SrIr4Ga2Ge4 (001) surface (I-42m, no. 121), film 8.9 angstroms in thickness / HISS (remark: doubtful: it includes the strain energy of another functional's geometry) / surface energy σ: 2.0 J/m^2
MoSTe (Pnma, no. 62) / r²SCAN+D3(BJ) / lattice constant a: 13.91 Å / b: 3.340 Å / c lattice constant: 5.729 Å